Computed values

When LiCrSe2 (space group P-3m1) is calculated with PBEsol+SOC, the calculated E_gap is 0.61 eV.